We ran r2SCAN on tetragonal CaRh2Al2 intermetallic (space group P4/mbm) and found that its nearest neighbours (Rh–Al) is 2.60 Å and its nearest neighbours (Ca–Rh) is 2.82 Å.
We ran r2SCAN+rVV10 on rhombohedral C6H12PN3 (space group R3m) and found that its nearest neighbours (C–H) is 1.09 Å, its nearest neighbours (C–N) is 1.46 Å and its nearest neighbours (C–P) is 1.88 Å.
We ran r2SCAN+rVV10 on tetragonal SrCs2Br2Cl2 (space group I4/mmm) and found that its nearest neighbours (Sr–Cl) is 2.79 Å, its nearest neighbours (Sr–Br) is 3.01 Å and its nearest neighbours (Cs–Br) is 3.53 Å.
We ran r2SCAN on orthorhombic TiMoGe (titanium molybdenum germanide) (space group Pnma) and found that its nearest neighbours (Mo–Ge) is 2.53 Å and its nearest neighbours (Ti–Ge) is 2.64 Å.